DFT results

Crystal	Symmetry	Case	measured	Method	Result
CaO<sub>3</sub>	Aea2	-	-	HSE06	theoretical direct gap E<sub>g</sub>^dir 4.68 eV
ZnSbO<sub>3</sub>	R3	-	-	HSE06	theoretical E<sub>gap</sub> 2.26 eV
NbTi<sub>3</sub>N<sub>4</sub>	Pm-3m	-	-	r2SCAN	bulk modulus B 304 GPa
Pt<sub>3</sub>CaGe	P4mm	-	-	r2SCAN+rVV10	mass per unit volume 12.67 g cm⁻³; decomposition energy (negative if stable) -4 meV atom⁻¹; cohesive energy 5.74 eV/atom; DOS at the Fermi level 0.24 per eV per atom
ZnHf<sub>3</sub>N	Cmcm	-	-	r2SCAN+rVV10	magnetic moment per atom 0.00 μB per atom
SnHf<sub>3</sub>O<sub>8</sub>	P2	-	-	r2SCANh	formation energy -3.31 eV/atom
CdLu<sub>2</sub>O<sub>4</sub>	Fd-3m	-	-	Boltzmann equation in r2SCAN	anisotropy factor κ<sub>lat</sub>(max)/κ<sub>lat</sub>(min) at T = 300 K from the BTE with the r2SCAN meta-GGA 1.00; lattice thermal conductivity along the least conductive direction at 300 K (BTE, r2SCAN) 12.14 W/(m K); mode-averaged phonon linewidth normalized by frequency at 300 K with the r2SCAN meta-GGA 1.9 %; κ<sub>l</sub>,avg (300 K, phonon BTE, r2SCAN) 12.14 W/(m K)
TaInCa<sub>2</sub>O<sub>6</sub>	P2<sub>1</sub>/c	-	-	r2SCAN	cell volume per atom 12.5 A^3/atom
LaBaO	P4/nmm	-	-	PBEsol	theoretical E<sub>gap</sub> 0.00 eV
CaLa4Si3O13	P-3	-	-	r2SCAN with the gap of HSE06, with independent particles	optical constant k of the film at 193 nm 0.02; film refractive index at 193 nm 2.21
AgYSb	F-43m	(211) face	-	r2SCAN+rVV10	specific surface energy 0.66 J/m2
stannite-type silver zinc tin sulfide	-	-	-	r2SCAN	cell volume per atom 22.9 A^3/atom
HgCuAgGeTe<sub>4</sub>	I-4	temperature: 150	-	Boltzmann equation in r2SCAN+rVV10	r2SCAN BTE mode-averaged phonon linewidth normalized by frequency at 150 K 1.74 %
BaGa2O(PO4)2	C2	-	-	r2SCAN+U	theoretical direct gap E<sub>g</sub>^dir 3.88 eV; bandgap calculated with spin–orbit coupling (SOC) 3.88 eV
NaB<sub>6</sub>	Pm-3m	-	NaB6 (phase not stated): density 2.12 g/cm³ (300 K, pycnometric)	r2SCAN	mass per unit volume 2.04 g cm⁻³; decomposition energy (negative if stable) 37 meV atom⁻¹; cohesive energy 5.52 eV/atom; DOS at the Fermi level 0.15 per eV per atom
LaRhTeO6	P-31c	-	-	r2SCAN's bands fitted to HSE06's (with spin-orbit coupling)	HSE06+SOC band gap of the bands used 4.09 eV
Ag<sub>2</sub>CaGeS<sub>4</sub>	P-42m	temperature: 600, carriers: electrons, doping: 19	-	AMSET, without screening, in r2SCAN with spin-orbit coupling	AMSET electron drift mobility at T = 600 K 31 cm²/(V s); AMSET thermopower at n = 10¹⁹ cm⁻³ and T = 600 K -306 μV K⁻¹; n-type PF_max at 600 K calculated with AMSET 6.3 μW/(cm K²)
SnMnF<sub>6</sub>	R-3	-	-	r2SCAN	bulk modulus B 16 GPa
MoSc<sub>6</sub>O<sub>12</sub>	R-3	-	-	r2SCAN+rVV10	mass per unit volume 4.35 g cm⁻³; decomposition energy (negative if stable) -13 meV atom⁻¹; cohesive energy 6.98 eV/atom
Mo5Cr11	Pm	-	-	LDA	magnetic moment per atom 0.00 μB per atom
Sn<sub>2</sub>CuBa	Cmcm	-	-	r2SCAN+rVV10	plasma frequency anisotropy ω<sub>p</sub>,mid/ω<sub>p</sub>,max along the principal axes 0.96; solar absorptivity of a planar surface 47 %; T<sub>vis</sub> (daylight, 10 nm thick film) 31 %; localised surface plasmon Q factor (−ε<sub>1</sub>/ε<sub>2</sub>) for 633 nm light 0.00; spectral reflectance at 633 nm 49 %; reflectance contrast between polarisations at 633 nm 8 points
AlHf<sub>3</sub>B<sub>8</sub>	P6/mmm	-	-	r2SCAN	mass per unit volume 9.39 g cm⁻³; decomposition energy (negative if stable) 50 meV atom⁻¹; cohesive energy 6.79 eV/atom; DOS at the Fermi level 0.13 per eV per atom
InBi<sub>3</sub>Te<sub>6</sub>	R3m	-	-	derived from AMSET without the carriers' screening of phonons (r2SCAN's bands fitted to HSE06's, with spin-orbit coupling), and from the phonons' Boltzmann equation (r2SCAN+rVV10)	dimensionless figure of merit at 600 K, optimized over hole concentration, with the phonon thermal conductivity scaled from 300 K 0.258
AlIn<sub>2</sub>As<sub>3</sub>	I-4m2	(001) face	-	r2SCAN	specific surface energy 0.82 J/m2